DFT results

Formula	Space group	System	Theory	Electron affinity χ [eV]
niobium sulfide (NbS₄)	C2/c	(1 0 1̄) facet, top layer S, then 2 S and S, from the bulk band edges	hybrid DFT (HSE06)	3.59
Cu₂GaAlSe₂S₂	C2	(1 1 1̄) facet, top layer Cu, then Se, from the bulk band edges	hybrid DFT (HSE06)	3.75
ZnNi(CN)4	P42/mcm	(102) surface, ending in N (out of CN) over C (out of CN) and CN, from the bulk band edges	hybrid DFT (HSE06)	2.79
strontium bismuth oxide (SrBiO₃)	P2₁/c	(0 1 0) facet, top layer O, then O and SrO, from the bulk band edges	DFT (r2SCAN)	4.15
YBi(AsO4)2	I-4m2	(101) surface, ending in Y over 2 O, from the bulk band edges	hybrid DFT (HSE06)	1.32
Ga₇BN₈	Cm	(0 1 0) facet, top layer Ga₃BN₄, then N, from the bulk band edges	hybrid DFT (HSE06)	3.02
lithium niobate-type magnesium titanium trioxide	-	(112̄0) facet, top layer O, then O and O, from the bulk band edges	DFT (r2SCAN)	3.50
rubidium copper chloride (Rb₃Cu₂Cl₇)	Ccce	(0 1 0) facet, top layer Cl, then Rb, from the bulk band edges	hybrid DFT (HSE06)	3.61